Computed values

When Pd4In3Sn3 in P3m1, trigonal is calculated with r²SCAN, the theoretical density is 8.762 g/cm³, the mean distance to the closest neighbouring atom is 2.727 Å, the cell parameter a is 4.263 Å, the c-axis length is 13.56 Å and the average Pd-site bond length (8 nearest neighbors) is 2.780 Å. When Co8TiMn3Ga4 in Pm-3m, cubic is calculated with r²SCAN, the formation enthalpy is -0.31 eV/atom.